K2S (Fm-3m)
functional: r²SCAN+D4
lattice constant a: 7.382 Å
experiment: a = 7.406 Å (cubic)

chalcopyrite silver aluminum diselenide (I-42d), based on the r2SCAN crystal structure
functional: r²SCANh
theoretical least direct gap: 2.38 eV
experiment: band gap 2.55 eV (chalcopyrite)